PBEsol run on palladium, neutral native Pd interstitial (Pd_{i}), 27-site supercell finished: maximum change in position of a host atom = 0.365 angstrom
PBE run on HfZrCN (R3m), neutral N interstitial, 28-atom cell finished: maximum change in position of a host atom = 0.166 angstrom
PBEsol run on Ag (Fm-3m), neutral N interstitial, 27-atom cell finished: maximum change in position of a host atom = 0.126 angstrom
PBE run on orthorhombic Cu1 Na1 Se1 (Cmme), neutral native Se interstitial (Se_{i}), 24-atom supercell at +0.8% (110) epitaxial strain finished: maximum change in position of a host atom = 1.014 angstrom
r2SCAN run on trigonal Be3 Cd1 S3 Se1 (P3m1), neutral native Be interstitial (Be_{i}), 32-site supercell finished: maximum change in position of a host atom = 0.289 angstrom
r2SCAN+D3(BJ) run on 1T-platinum ditelluride, neutral H interstitial defect (H_{i}), 27-site supercell finished: maximum change in position of a host atom = 0.483 angstrom
PBEsol run on orthorhombic zirconium titanate (Pmma), neutral native O interstitial (O_{i}), 48-site supercell finished: maximum change in position of a host atom = 0.456 angstrom
PBE run on cubic germanium nitride (I-43d), neutral native Ge interstitial (Ge_{i}), 28-site supercell finished: maximum change in position of a host atom = 1.104 angstrom
PBEsol run on CsNiCl3 (P63/mmc), neutral Cs interstitial, 30-atom cell finished: maximum change in position of a host atom = 1.211 angstrom
r2SCAN+D3(BJ) run on PdTaNbS6 (Cm), neutral Ta interstitial, 27-atom cell finished: maximum change in position of a host atom = 0.159 angstrom
PBE run on hexagonal As1 B1 Ba3 O3 (P63/mmc), neutral native B interstitial (B_{i}), 32-site supercell finished: maximum change in position of a host atom = 0.832 angstrom
PBE+D3(BJ) run on trigonal hafnium ditelluride (P-3m1), neutral F interstitial defect (F_{i}), 27-site supercell finished: maximum change in position of a host atom = 0.306 angstrom
PBE run on hexagonal Si3 Ti2 Zr3 (P63/mcm), neutral native Si interstitial (Si_{i}), 32-site supercell finished: maximum change in position of a host atom = 0.144 angstrom
PBEsol run on orthorhombic Br2 H1 Mg1 Rb1 (Pmmm), neutral native H interstitial (H_{i}), 30-site supercell finished: maximum change in position of a host atom = 0.425 angstrom
PBEsol run on rocksalt tin monoselenide (Fm-3m), neutral H interstitial defect (H_{i}), 32-site supercell finished: maximum change in position of a host atom = 0.287 angstrom
PBEsol run on monoclinic As1 Cd2 P3 (C2), neutral As monovacancy (VAs), 24-site supercell finished: maximum change in position of a host atom = 0.653 angstrom